Simulation summary

## TaNb4 (001) (I4/m, No. 87), 9.8 Å film
DFT-LDA results
electronic density of states near the Fermi level (within about 0.2 eV): 0.994 states/eV per atom

## Mg3Ga2Al, (010) film, about 7 Å thick ({001} on the underlying tetragonal axes)
r2SCAN-L results
electronic density of states near the Fermi level (within about 0.2 eV): 0.414 states/eV per atom

## TiTaO4 (P2/c), (010) surface, 11.3 Å film
DFT (PBEsol) results
electronic density of states near the Fermi level (within about 0.2 eV): 0.544 states/eV per atom
spin polarization near the Fermi level: 89.36 %
highest spin moment of any atom: 0.547 μ_B

## Mn2CoZn (110) (P4mm, No. 99), 6.0 Å film
r2SCAN meta-GGA results
electronic density of states near the Fermi level (within about 0.2 eV): 0.785 states/eV per atom
spin polarization near the Fermi level: -20.63 %
highest spin moment of any atom: 3.800 μ_B

## Pt2Ga2Al (10-10) (P-3m1, No. 164), 11.0 Å film
HSE12 results
electronic density of states near the Fermi level (within about 0.2 eV): 0.252 states/eV per atom

## La3NiIn3Ge2 (10-10) (P-62m, No. 189), 6.5 Å film
optPBE-vdW results
electronic density of states near the Fermi level (within about 0.2 eV): 0.568 states/eV per atom

## MgSc4AgZn2 (11-20) (R-3m, No. 166), 4.8 Å film
HSE06 hybrid DFT results
electronic density of states near the Fermi level (within about 0.2 eV): 0.852 states/eV per atom

## ScZr5N6 (010) (C2/m, No. 12), 9.6 Å film
r2SCAN meta-GGA results
electronic density of states near the Fermi level (within about 0.2 eV): 0.369 states/eV per atom

## Zr8N2O3 (110) (C2/m, No. 12), 16.4 Å film
HSE06 hybrid DFT results
electronic density of states near the Fermi level (within about 0.2 eV): 0.372 states/eV per atom

## Pt5PdGe2Si (010) (Amm2, No. 38), 17.1 Å film
r2SCAN+D3(BJ) results
electronic density of states near the Fermi level (within about 0.2 eV): 0.269 states/eV per atom

## MoNiB2, slab cut parallel to the (001) plane, about 13 Å thick (on the ordered crystal's own axes)
r2SCAN meta-GGA results
electronic density of states near the Fermi level (within about 0.2 eV): 0.294 states/eV per atom

## ZrAuZn2 (110) (Fm-3m, No. 225), 6.7 Å film
HSE06 hybrid DFT results
electronic density of states near the Fermi level (within about 0.2 eV): 0.408 states/eV per atom

## NbRhAl2 (110) (P4/mmm, No. 123), 8.3 Å film
r2SCAN+D3(BJ)-ATM results
electronic density of states near the Fermi level (within about 0.2 eV): 0.600 states/eV per atom

## Y6RuGa2 (10-10) (P-62m, No. 189), 20.0 Å film
HSE06 hybrid DFT results
electronic density of states near the Fermi level (within about 0.2 eV): 0.680 states/eV per atom

## UBN (100) (Cmcm, No. 63), 7.1 Å film
DFT (PBEsol) results
electronic density of states near the Fermi level (within about 0.2 eV): 1.484 states/eV per atom

## Ni3S2 (R32), (0001) surface, 9.3 Å film
DFT (PBEsol) results
electronic density of states near the Fermi level (within about 0.2 eV): 0.873 states/eV per atom

## Ta2AuAl (110) (P4mm, No. 99), 10.1 Å film
TASK results
electronic density of states near the Fermi level (within about 0.2 eV): 0.483 states/eV per atom

## MoReS3Se (Cm)
r2SCAN+SOC results
electronic density of states near the Fermi level (within about 0.2 eV): 0.470 states/eV per atom

## HfTaSe2Te2 (C2/m, No. 12), 2D sheet, 2 layers
rVV10 results
remark: doubtful
electronic density of states near the Fermi level (within about 0.2 eV): 0.530 states/eV per atom

## PdPt2NiGe2 (P3m1), (11-20) surface, 8.0 Å film
r2SCAN meta-GGA results
electronic density of states near the Fermi level (within about 0.2 eV): 0.552 states/eV per atom

## Sc4Ru3Si (P4/mmm, No. 123)
BLYP results
electronic density of states near the Fermi level (within about 0.2 eV): 0.499 states/eV per atom

## Ti2In3 (100) (P4/m, No. 83), 10.1 Å film
r2SCAN meta-GGA results
electronic density of states near the Fermi level (within about 0.2 eV): 0.806 states/eV per atom

## NbWPd2Si2 (010) (P21/m, No. 11), 5.5 Å film
HSE06 hybrid DFT results
electronic density of states near the Fermi level (within about 0.2 eV): 0.445 states/eV per atom

## Sr4SnP (P4/mmm, No. 123)
MS-B86bl results
electronic density of states near the Fermi level (within about 0.2 eV): 0.421 states/eV per atom